DFT results

H_i in low-density a-InGaZnO$_4$ (ρ = 5.53 g/cm³), 168-atom sample no. 3 | HSE06 (relaxed in HSE06) + transition-state theory with r²SCAN prefactors (remark: a learned potential made the glass; the activation energy is too high, to judge by measurements; the highest saddle's energy is only estimated) | E$_a$ of defect diffusion in charge state +1, 100–400 °C: 1.28 eV | log10 of the diffusion pre-exponential factor D$_0$ in cm²/s, charge state +1, 100 to 400 °C: -2.5
hydrogen interstitial (H_i) in amorphous Ga$_2$O$_3$, 180-atom sample no. 5 | HSE06 + transition-state theory with r²SCAN prefactors (remark: a learned potential made the glass; the activation energy is too high, to judge by measurements) | E$_a$ of defect diffusion in charge state +1, 100–400 °C: 1.38 eV | log10 of the diffusion pre-exponential factor D$_0$ in cm²/s, charge state +1, 100 to 400 °C: -1.3
interstitial H in amorphous In-Ga-Zn oxide (In:Ga:Zn = 1:1:2), 162-atom sample no. 4 | HSE06 (relaxed in HSE06) + transition-state theory with r²SCAN prefactors (remark: a learned potential made the glass; the activation energy is too high, to judge by measurements) | E$_a$ of defect diffusion in charge state +1, 100–400 °C: 1.52 eV | log10 of the diffusion pre-exponential factor D$_0$ in cm²/s, charge state +1, 100 to 400 °C: -1.4
O-vacancy defect in an a-In-Ga-O film composition of In:Ga = 1:5 (atomic), 180-atom sample no. 2 | DD-PBE0 + transition-state theory with r²SCAN prefactors (remark: a learned potential made the glass; not checked against measurements) | E$_a$ of defect diffusion in charge state +2, 100–400 °C: 1.45 eV | log10 of the diffusion pre-exponential factor D$_0$ in cm²/s, charge state +2, 100 to 400 °C: -2.4